Relaxed structures from a DFT study of interstitial Ga at the 90° Shockley partial in Si (Fd-3m)

They can include metastable forms and reference structures, such as a clean host or a free molecule. Learned potentials proposed many of the starting structures, and made any amorphous part.

The defect in the dipole's cell (GaSi576, charge -1), relaxed in r2SCAN:
577
Lattice="18.8433 -18.9121 -0.0004 21.0148 18.9121 -0.0003 0 0 15.3992" pbc="T T T"
Si 16.463 -12.987 0.04
Si 23.087 -12.989 0.045
Si 18.675 -12.202 0.036
Si 25.259 -12.152 0.039
Si 11.949 -9.824 0.028
Si 7.476 -6.656 0.048
Si 9.706 -5.787 0.044
Si 30.76 3.457 0.04
Si 30.762 5.865 0.002
Si 32.983 6.706 0.036
Si 26.26 9.052 -0.001
Si 28.497 9.858 0.028
Si 15.169 12.178 0.031
Si 21.757 12.21 0.034
Si 17.349 12.997 0.03
Si 23.973 12.997 0.044
Si 21.014 -16.15 0.095
Si 16.565 -15.347 0.078
Si 9.695 -3.371 0.066
Si 31.797 -2.856 0.083
Si 5.071 -2.748 0.103
Si 35.371 2.765 0.09
Si 8.649 2.901 0.129
Si 4.346 3.57 0.099
Si 17.261 15.346 0.071
Si 23.876 15.357 0.085
Si 19.433 16.164 0.084
Si 31.651 -0.536 0.23
Si 37.984 -0.387 0.162
Si 2.493 0.405 0.182
Si 35.739 0.409 0.196
Si 4.747 -0.391 0.255
Si 9.091 0.622 0.531
Ga 30.079 0.92 1.287
Si 11.358 0.633 1.427
Si 28.482 -0.72 1.723
Si 15.734 -0.393 1.696
Si 26.375 -3.642 1.843
Si 13.145 -3.471 1.825
Si 19.887 -3.543 1.838
Si 28.589 -2.998 1.847
Si 15.443 -2.739 1.824
Si 22.117 -2.74 1.835
Si 22.367 -0.387 1.779
Si 17.992 0.397 1.764
Si 24.609 0.402 1.755
Si 18.282 2.746 1.822
Si 24.966 2.741 1.842
Si 11.776 2.915 1.786
Si 20.52 3.548 1.837
Si 27.269 3.48 1.843
Si 13.99 3.601 1.807
Si 14.054 5.94 1.846
Si 21.934 -9.858 1.922
Si 15.3 -9.831 1.925
Si 28.52 -9.79 1.871
Si 17.527 -9.051 1.918
Si 24.126 -9.058 1.915
Si 30.735 -6.774 1.868
Si 17.555 -6.689 1.879
Si 24.128 -6.724 1.88
Si 26.325 -5.963 1.864
Si 13.083 -5.851 1.878
Si 19.784 -5.901 1.874
Si 20.634 5.907 1.872
Si 27.351 5.856 1.88
Si 29.614 6.627 1.939
Si 16.26 6.709 1.869
Si 22.869 6.696 1.882
Si 9.688 6.806 1.864
Si 16.282 9.053 1.906
Si 22.902 9.06 1.918
Si 11.903 9.821 1.869
Si 25.134 9.844 1.928
Si 18.48 9.855 1.916
Si 17.7 -16.144 2.013
Si 19.895 -15.353 2.013
Si 13.104 -13.001 1.965
Si 19.785 -12.999 1.968
Si 15.326 -12.2 1.959
Si 21.98 -12.207 1.964
Si 10.817 -9.022 1.953
Si 10.827 -6.62 1.957
Si 32.912 -5.959 1.956
Si 6.32 -5.887 1.978
Si 32.858 -3.623 2.008
Si 6.248 -3.514 2.016
Si 35.012 -2.784 2.008
Si 8.467 -2.648 2.027
Si 31.942 2.667 2.004
Si 5.443 2.77 2.035
Si 34.19 3.538 2
Si 7.57 3.665 2.041
Si 7.51 5.997 1.97
Si 29.614 9.029 1.952
Si 18.444 12.208 1.955
Si 25.109 12.215 1.963
Si 20.643 13.003 1.964
Si 20.541 15.359 2.006
Si 22.738 16.151 2.017
Si 1.426 -0.399 2.101
Si 34.702 -0.441 2.142
Si 39.036 0.41 2.091
Si 5.812 0.423 2.204
Si 32.459 0.312 2.31
Si 8.09 -0.31 2.39
Si 12.371 -0.302 3.422
Si 27.716 0.33 3.625
Si 14.662 0.409 3.597
Si 12.023 -2.644 3.742
Si 19.057 -0.399 3.701
Si 25.523 -0.412 3.734
Si 21.303 0.408 3.715
Si 14.996 2.753 3.724
Si 10.775 3.764 3.737
Si 18.633 -9.847 3.848
Si 25.221 -9.828 3.844
Si 20.845 -9.057 3.842
Si 27.418 -9.052 3.802
Si 14.168 -9.047 3.845
Si 14.195 -6.667 3.808
Si 20.865 -6.701 3.807
Si 27.412 -6.735 3.788
Si 29.636 -6.067 3.791
Si 16.446 -5.901 3.798
Si 23.073 -5.903 3.802
Si 29.646 -3.768 3.78
Si 23.163 -3.551 3.77
Si 16.542 -3.539 3.756
Si 18.8 -2.752 3.76
Si 25.372 -2.765 3.758
Si 28.362 2.637 3.757
Si 21.601 2.757 3.762
Si 17.218 3.542 3.75
Si 23.863 3.544 3.769
Si 17.325 5.899 3.789
Si 23.976 5.907 3.803
Si 10.782 6.069 3.776
Si 13 6.748 3.775
Si 19.541 6.699 3.801
Si 26.233 6.671 3.81
Si 13.002 9.068 3.795
Si 19.573 9.058 3.837
Si 26.259 9.052 3.849
Si 15.198 9.847 3.834
Si 21.789 9.849 3.847
Si 21.012 -16.153 3.946
Si 16.557 -15.352 3.93
Si 16.457 -12.992 3.889
Si 23.084 -12.994 3.895
Si 18.67 -12.206 3.887
Si 25.256 -12.16 3.89
Si 11.932 -9.851 3.874
Si 7.477 -6.658 3.897
Si 9.706 -5.787 3.894
Si 9.696 -3.372 3.916
Si 31.76 -2.854 3.937
Si 35.362 2.755 3.931
Si 30.706 3.371 3.899
Si 4.344 3.567 3.949
Si 30.723 5.787 3.884
Si 32.951 6.663 3.885
Si 28.498 9.855 3.875
Si 15.165 12.182 3.875
Si 21.757 12.209 3.884
Si 17.345 12.998 3.887
Si 23.973 12.996 3.894
Si 17.251 15.348 3.936
Si 23.876 15.356 3.935
Si 19.426 16.161 3.939
Si 5.072 -2.748 3.953
Si 37.965 -0.392 4.022
Si 2.493 0.402 4.033
Si 8.65 2.901 3.978
Si 4.748 -0.392 4.105
Si 35.708 0.399 4.065
Si 31.275 -0.569 4.256
Si 9.095 0.623 4.379
Si 29.008 -0.602 5.29
Si 11.36 0.634 5.276
Si 15.731 -0.394 5.55
Si 17.989 0.397 5.62
Si 11.777 2.916 5.636
Si 28.52 -9.796 5.723
Si 30.736 -6.791 5.722
Si 17.548 -6.696 5.73
Si 24.155 -6.696 5.728
Si 13.081 -5.855 5.728
Si 19.777 -5.907 5.727
Si 26.36 -5.926 5.71
Si 26.416 -3.589 5.679
Si 13.143 -3.474 5.676
Si 19.877 -3.549 5.694
Si 28.63 -2.889 5.659
Si 15.441 -2.74 5.675
Si 22.105 -2.745 5.693
Si 22.315 -0.391 5.669
Si 24.535 0.415 5.66
Si 18.28 2.745 5.674
Si 24.946 2.749 5.7
Si 20.517 3.549 5.69
Si 27.254 3.482 5.69
Si 13.991 3.602 5.656
Si 14.054 5.941 5.696
Si 20.633 5.908 5.722
Si 27.334 5.861 5.738
Si 16.26 6.71 5.717
Si 22.868 6.697 5.732
Si 9.688 6.801 5.715
Si 11.905 9.807 5.723
Si 13.09 -13.022 5.815
Si 19.789 -12.994 5.817
Si 15.317 -12.213 5.808
Si 21.986 -12.199 5.813
Si 15.29 -9.842 5.775
Si 21.945 -9.846 5.771
Si 17.52 -9.059 5.768
Si 10.814 -9.029 5.801
Si 24.14 -9.039 5.764
Si 10.826 -6.624 5.806
Si 32.908 -5.962 5.802
Si 6.321 -5.888 5.826
Si 31.951 2.655 5.849
Si 34.177 3.516 5.843
Si 7.511 5.994 5.821
Si 29.596 6.623 5.796
Si 29.609 9.028 5.801
Si 16.281 9.055 5.754
Si 22.901 9.06 5.768
Si 25.134 9.843 5.778
Si 18.48 9.853 5.766
Si 18.444 12.206 5.806
Si 25.11 12.214 5.812
Si 20.642 13.001 5.814
Si 17.702 -16.142 5.86
Si 19.898 -15.349 5.862
Si 32.842 -3.626 5.856
Si 6.25 -3.515 5.864
Si 34.983 -2.757 5.86
Si 8.469 -2.648 5.876
Si 39.033 0.41 5.939
Si 5.445 2.769 5.883
Si 7.572 3.664 5.891
Si 20.54 15.357 5.856
Si 22.738 16.15 5.867
Si 1.424 -0.401 5.951
Si 34.604 -0.411 5.996
Si 5.82 0.424 6.05
Si 32.303 0.307 6.149
Si 8.095 -0.31 6.237
Si 12.367 -0.302 7.272
Si 28.025 0.311 7.307
Si 14.657 0.41 7.448
Si 25.723 -0.394 7.488
Si 27.421 -6.726 7.636
Si 29.64 -6.046 7.632
Si 23.091 -5.888 7.649
Si 29.642 -3.74 7.6
Si 16.538 -3.54 7.609
Si 23.189 -3.532 7.615
Si 18.796 -2.752 7.615
Si 25.41 -2.74 7.596
Si 12.021 -2.645 7.591
Si 19.04 -0.398 7.567
Si 21.279 0.412 7.593
Si 28.387 2.654 7.602
Si 14.994 2.753 7.575
Si 21.594 2.76 7.619
Si 17.216 3.543 7.601
Si 23.858 3.551 7.629
Si 10.775 3.763 7.588
Si 17.324 5.9 7.638
Si 10.782 6.068 7.628
Si 13.001 6.744 7.628
Si 13.003 9.064 7.65
Si 16.458 -12.99 7.738
Si 23.089 -12.989 7.743
Si 18.673 -12.202 7.735
Si 25.26 -12.155 7.739
Si 11.928 -9.852 7.725
Si 18.637 -9.842 7.697
Si 25.227 -9.822 7.693
Si 14.166 -9.05 7.696
Si 20.851 -9.049 7.691
Si 27.423 -9.045 7.65
Si 7.475 -6.658 7.746
Si 14.192 -6.669 7.659
Si 20.878 -6.691 7.655
Si 16.444 -5.903 7.65
Si 9.705 -5.789 7.743
Si 30.726 3.374 7.748
Si 30.718 5.791 7.733
Si 23.969 5.912 7.659
Si 19.541 6.698 7.651
Si 26.226 6.674 7.668
Si 32.95 6.66 7.737
Si 19.574 9.056 7.686
Si 26.256 9.054 7.702
Si 15.198 9.846 7.682
Si 21.79 9.847 7.697
Si 28.496 9.855 7.726
Si 15.164 12.183 7.722
Si 21.759 12.207 7.732
Si 17.342 13.006 7.732
Si 23.974 12.995 7.742
Si 21.019 -16.15 7.792
Si 16.559 -15.35 7.775
Si 9.695 -3.372 7.765
Si 31.772 -2.877 7.807
Si 5.073 -2.747 7.8
Si 35.36 2.757 7.781
Si 8.65 2.901 7.828
Si 4.349 3.571 7.797
Si 17.243 15.358 7.777
Si 23.879 15.355 7.782
Si 19.422 16.162 7.784
Si 4.758 -0.391 7.948
Si 37.949 -0.392 7.859
Si 2.51 0.407 7.871
Si 35.682 0.398 7.9
Si 31.322 -0.597 8.181
Si 9.093 0.623 8.23
Si 11.357 0.633 9.127
Si 29.066 -0.607 9.162
Si 15.72 -0.393 9.403
Si 24.676 0.401 9.448
Si 26.431 -3.578 9.526
Si 13.141 -3.473 9.526
Si 19.892 -3.54 9.54
Si 28.648 -2.89 9.504
Si 15.438 -2.74 9.526
Si 22.128 -2.734 9.537
Si 22.405 -0.385 9.486
Si 17.973 0.4 9.477
Si 18.276 2.748 9.527
Si 24.973 2.748 9.542
Si 11.776 2.914 9.487
Si 27.279 3.475 9.545
Si 13.989 3.602 9.508
Si 20.515 3.552 9.546
Si 14.054 5.941 9.549
Si 15.295 -9.837 9.625
Si 21.95 -9.84 9.62
Si 28.522 -9.79 9.573
Si 17.526 -9.053 9.617
Si 24.145 -9.033 9.613
Si 30.737 -6.776 9.569
Si 17.556 -6.69 9.579
Si 24.164 -6.689 9.578
Si 13.08 -5.854 9.578
Si 19.788 -5.899 9.575
Si 26.369 -5.917 9.558
Si 20.631 5.91 9.575
Si 27.342 5.857 9.587
Si 29.601 6.627 9.65
Si 16.26 6.709 9.566
Si 22.866 6.699 9.589
Si 9.689 6.805 9.565
Si 16.282 9.054 9.602
Si 22.901 9.062 9.621
Si 11.905 9.819 9.571
Si 25.133 9.845 9.631
Si 18.48 9.854 9.613
Si 18.445 12.207 9.649
Si 17.71 -16.138 9.704
Si 19.904 -15.345 9.707
Si 13.096 -13.015 9.667
Si 19.795 -12.989 9.664
Si 15.323 -12.207 9.658
Si 21.991 -12.194 9.661
Si 10.814 -9.026 9.652
Si 10.824 -6.622 9.656
Si 32.918 -5.971 9.657
Si 6.319 -5.883 9.675
Si 32.859 -3.639 9.718
Si 6.248 -3.512 9.713
Si 34.994 -2.755 9.714
Si 8.467 -2.647 9.726
Si 31.965 2.662 9.706
Si 5.445 2.771 9.733
Si 34.189 3.525 9.697
Si 7.571 3.666 9.741
Si 7.511 5.997 9.67
Si 29.61 9.033 9.652
Si 25.109 12.216 9.664
Si 20.645 13.001 9.66
Si 20.544 15.356 9.698
Si 22.741 16.151 9.71
Si 1.443 -0.398 9.78
Si 39.064 0.417 9.754
Si 34.639 -0.404 9.861
Si 5.815 0.424 9.902
Si 32.349 0.32 10.041
Si 8.092 -0.309 10.089
Si 12.363 -0.301 11.124
Si 28.077 0.303 11.201
Si 25.764 -0.395 11.349
Si 14.651 0.41 11.301
Si 25.424 -2.736 11.448
Si 12.019 -2.644 11.442
Si 19.066 -0.398 11.397
Si 21.32 0.407 11.408
Si 14.992 2.753 11.426
Si 10.774 3.764 11.438
Si 18.643 -9.836 11.546
Si 25.229 -9.818 11.543
Si 14.17 -9.045 11.546
Si 20.857 -9.044 11.54
Si 27.424 -9.038 11.5
Si 14.195 -6.665 11.507
Si 20.884 -6.686 11.504
Si 27.426 -6.717 11.488
Si 29.646 -6.034 11.485
Si 16.448 -5.9 11.498
Si 23.098 -5.882 11.498
Si 29.654 -3.727 11.457
Si 16.544 -3.537 11.456
Si 23.2 -3.526 11.464
Si 18.804 -2.75 11.459
Si 28.409 2.653 11.464
Si 21.609 2.758 11.464
Si 17.214 3.545 11.453
Si 23.876 3.54 11.477
Si 17.323 5.902 11.489
Si 23.977 5.905 11.508
Si 10.781 6.069 11.478
Si 19.539 6.701 11.502
Si 26.235 6.668 11.521
Si 12.999 6.751 11.478
Si 13.001 9.073 11.499
Si 19.573 9.058 11.535
Si 15.201 9.84 11.532
Si 21.789 9.851 11.548
Si 21.015 -16.149 11.642
Si 16.577 -15.338 11.623
Si 16.471 -12.979 11.586
Si 23.088 -12.988 11.594
Si 18.683 -12.195 11.583
Si 25.26 -12.152 11.589
Si 11.932 -9.845 11.576
Si 7.473 -6.65 11.593
Si 9.704 -5.786 11.593
Si 9.694 -3.371 11.616
Si 35.385 2.772 11.628
Si 30.745 3.389 11.603
Si 4.347 3.571 11.647
Si 30.727 5.804 11.585
Si 32.958 6.67 11.589
Si 26.259 9.052 11.551
Si 28.494 9.867 11.572
Si 15.173 12.172 11.573
Si 21.757 12.211 11.583
Si 17.351 12.998 11.579
Si 23.973 12.998 11.593
Si 17.259 15.349 11.622
Si 23.877 15.358 11.632
Si 19.436 16.16 11.628
Si 31.79 -2.87 11.66
Si 5.072 -2.747 11.651
Si 38.023 -0.387 11.679
Si 2.495 0.405 11.724
Si 35.801 0.426 11.698
Si 8.649 2.902 11.679
Si 4.748 -0.391 11.801
Si 31.378 -0.585 12.058
Si 9.09 0.623 12.082
Si 11.354 0.633 12.979
Si 29.111 -0.592 13.085
Si 15.733 -0.393 13.246
Si 22.392 -0.391 13.325
Si 17.992 0.398 13.313
Si 24.655 0.392 13.288
Si 11.775 2.915 13.337
Si 28.521 -9.789 13.422
Si 30.734 -6.765 13.426
Si 17.557 -6.687 13.427
Si 24.165 -6.687 13.429
Si 19.787 -5.899 13.423
Si 26.371 -5.91 13.41
Si 13.084 -5.85 13.428
Si 26.433 -3.57 13.385
Si 13.145 -3.47 13.374
Si 19.892 -3.541 13.388
Si 28.651 -2.873 13.359
Si 15.443 -2.738 13.374
Si 22.126 -2.74 13.385
Si 18.282 2.747 13.372
Si 24.985 2.734 13.395
Si 20.52 3.55 13.389
Si 27.294 3.464 13.406
Si 13.988 3.603 13.358
Si 14.053 5.941 13.397
Si 20.633 5.909 13.422
Si 27.356 5.855 13.439
Si 16.259 6.71 13.419
Si 22.869 6.697 13.435
Si 9.688 6.806 13.414
Si 11.903 9.827 13.424
Si 13.116 -12.993 13.517
Si 19.793 -12.99 13.516
Si 15.337 -12.195 13.506
Si 21.99 -12.194 13.512
Si 15.302 -9.827 13.475
Si 21.95 -9.84 13.471
Si 10.817 -9.02 13.503
Si 17.53 -9.048 13.466
Si 24.145 -9.031 13.463
Si 10.828 -6.617 13.505
Si 32.924 -5.978 13.504
Si 6.32 -5.886 13.527
Si 32.004 2.697 13.55
Si 34.216 3.551 13.546
Si 7.511 5.997 13.52
Si 29.602 6.657 13.489
Si 29.607 9.049 13.495
Si 16.282 9.054 13.456
Si 22.901 9.061 13.469
Si 25.134 9.845 13.479
Si 18.481 9.853 13.464
Si 18.447 12.205 13.501
Si 25.109 12.216 13.513
Si 20.644 13.003 13.513
Si 17.707 -16.138 13.559
Si 19.902 -15.346 13.56
Si 32.873 -3.651 13.563
Si 6.247 -3.514 13.565
Si 35.011 -2.763 13.551
Si 8.466 -2.648 13.577
Si 1.432 -0.397 13.644
Si 34.794 -0.397 13.625
Si 39.046 0.415 13.627
Si 5.443 2.771 13.584
Si 7.57 3.665 13.591
Si 20.545 15.36 13.552
Si 22.741 16.153 13.564
Si 32.6 0.393 13.747
Si 5.81 0.423 13.753
Si 8.088 -0.31 13.939
Si 12.369 -0.302 14.972
Si 27.952 0.282 15.034
Si 14.66 0.409 15.146
Si 19.065 -0.397 15.244
Si 25.686 -0.414 15.214
Si 27.424 -9.036 15.349
Si 27.423 -6.714 15.34
Si 29.641 -6.01 15.342
Si 16.453 -5.893 15.348
Si 23.083 -5.897 15.348
Si 29.653 -3.694 15.311
Si 16.548 -3.533 15.305
Si 23.184 -3.544 15.316
Si 25.4 -2.758 15.309
Si 18.805 -2.748 15.307
Si 12.022 -2.644 15.291
Si 21.314 0.408 15.251
Si 28.444 2.651 15.348
Si 14.995 2.753 15.273
Si 21.608 2.757 15.309
Si 17.218 3.543 15.3
Si 23.873 3.54 15.317
Si 10.774 3.764 15.287
Si 17.325 5.9 15.339
Si 10.781 6.069 15.327
Si 12.999 6.748 15.326
Si 13.002 9.069 15.346
Si 18.637 -9.842 15.397
Si 25.227 -9.818 15.393
Si 20.849 -9.053 15.39
Si 14.182 -9.029 15.396
Si 14.204 -6.654 15.357
Si 20.873 -6.696 15.353
Si 23.978 5.904 15.354
Si 19.541 6.699 15.351
Si 26.234 6.671 15.363
Si 19.574 9.058 15.386
Si 15.2 9.844 15.386
Si 21.789 9.85 15.397
